Task: estimate the r²SCAN+rVV10 result for C9H15ClN2O3 [No. 4].
Answer: volume per atom 9.3 A^3/atom

Task: estimate the r2SCAN result for La3IrPd2 [No. 65].
Answer: absorptive part of the interband relative permittivity at 3 eV 12 and absorptive part of the interband relative permittivity at 5 eV 10

Task: estimate the r2SCAN result for RbCeF5 [No. 15].
Answer: E above hull 0.0 meV/atom, E_coh per atom 5.09 eV/atom and ρ 4.58 g/cm³

Task: estimate the HSE06 result for Ra2SbI [No. 166].
Answer: calculated smallest direct gap 1.68 eV, calculated band gap including spin-orbit coupling 1.49 eV and calculated smallest direct gap including spin–orbit coupling (SOC) 1.54 eV

Q: What does r²SCAN+U give for SrFe(AsO4)2 [No. 12]?
A: The electric field gradient V_zz at Sr is -9.73 ×10²¹ V/m², the (V_xx − V_yy)/V_zz at the Sr site is 0.21, the magnitude of the Sr quadrupole coupling constant is 71.7 MHz, the highest Sr NQR frequency is 11.9 MHz, the electric field gradient V_zz at Fe is 1.35 ×10²¹ V/m² and the (V_xx − V_yy)/V_zz at the Fe site is 0.49.

Task: estimate the r2SCAN result for LaRhPdSn [No. 187].
Answer: volume-normalized absorption cross section of a small nanosphere in water (400–700 nm) 22 μm²/μm³ and volume-normalized absorption cross section of a small nanosphere in water (700–1350 nm) 8.2 μm²/μm³

Task: estimate the r2SCAN result for La5Cu2Ag5 [No. 12].
Answer: CIE 1976 lightness 80, a* 4, CIELAB b* 13 and C* (CIELAB color) 14

Q: What does r²SCAN shifted to the HSE06 gap + SOC give for Pb2BrCl3 [P3m1]?
A: The refractive index perpendicular to the c axis at 589 nm is 2.27 and the RI at 589 nm (along c) is 2.12.